DFT results

N2 on clean Al(111), molecular adsorption, coverage 0.91 nm⁻² by r2SCAN+rVV10 => nearest nonbonded approach of adsorbate N to surface Al 3.89 angstrom, largest Δr(N–N) upon adsorption 0.001 angstrom